{"formula": "CsSbO₃", "sg": "Pm3̄m, #221", "xc": "GGA-PBEsol", "a-axis lattice constant [Å]": 4.136, "density [g/cm^3]": 7.103, "mean nearest-neighbor separation [Å]": 2.239, "mean bond length at the Cs site for 12-fold coordination [Å]": 2.925}